Within DFT (r2SCAN), Sc4Co3Al16 in P4/mmm is found to have an ε″ (interband, 0.5 eV) of 41, an ε″ (interband, 0.75 eV) of 39, an ε″ (interband, 1 eV) of 40, an ε″ (interband, 1.25 eV) of 31, an ε″ (interband, 1.5 eV) of 28 and an ε″ (interband, 2 eV) of 25.

Within DFT (r2SCAN), Ag2Au3Zn7 intermetallic in P2/m is found to have an ε″ (interband, 3 eV) of 10 and an ε″ (interband, 5 eV) of 3.8.

Within DFT (r2SCAN), CuAl intermetallic in C2/m is found to have an ε″ (interband, 0.5 eV) of 43, an ε″ (interband, 0.75 eV) of 41, an ε″ (interband, 1 eV) of 34, an ε″ (interband, 1.25 eV) of 33, an ε″ (interband, 1.5 eV) of 37 and an ε″ (interband, 2 eV) of 38.

Within DFT (r2SCAN), Y2PtZn2 in C2/m is found to have an ε″ (interband, 0.5 eV) of 80, an ε″ (interband, 0.75 eV) of 48, an ε″ (interband, 1 eV) of 36, an ε″ (interband, 1.25 eV) of 28, an ε″ (interband, 1.5 eV) of 22 and an ε″ (interband, 2 eV) of 13.

HfTiPt2 in Amm2 was studied in DFT (r2SCAN), where its ε″ (interband, 0.5 eV) equals 61, its ε″ (interband, 0.75 eV) equals 55, its ε″ (interband, 1 eV) equals 43, its ε″ (interband, 1.25 eV) equals 33, its ε″ (interband, 1.5 eV) equals 27 and its ε″ (interband, 2 eV) equals 21.

Within DFT (r2SCAN), Y2Mo2Si2C in C2/m is found to have an ε″ (interband, 0.5 eV) of 40, an ε″ (interband, 0.75 eV) of 31, an ε″ (interband, 1 eV) of 29, an ε″ (interband, 1.25 eV) of 26, an ε″ (interband, 1.5 eV) of 22 and an ε″ (interband, 2 eV) of 20.

Within DFT (r2SCAN), Ta3Sb2S6 in P63/mcm is found to have an ε″ (interband, 3 eV) of 9.2 and an ε″ (interband, 5 eV) of 7.9.

CaMgZn intermetallic in P21/c was studied in DFT (r2SCAN), where its ε″ (interband, 0.5 eV) equals 112, its ε″ (interband, 0.75 eV) equals 66, its ε″ (interband, 1 eV) equals 39, its ε″ (interband, 1.25 eV) equals 27, its ε″ (interband, 1.5 eV) equals 20 and its ε″ (interband, 2 eV) equals 9.0.